With DFT-LDA, we obtain for a slab model of the (100) surface of CaCO (thickness of about 9 Å, with substitution of the outermost C by B) a work function Φ of 2.8 eV.
Calculations on a (010)-oriented surface of Al₃P₂As (Imm2) (film thickness 5.9 Å) with DFT (PBE) yield a mean nearest-neighbor separation of 2.377 Å, a film thickness t from the outermost nuclear positions of 4.314 Å and a minimum distance between any two atoms of 2.346 Å.